DFT results

## CrNi4 (I4/m, tetragonal)
PBEsol+DMFT results
largest lasting moment of a d shell in the paramagnet: 0.881 μB
largest instantaneous moment of a d shell: 2.310 μB
mass enhancement of the quasiparticles: 1.768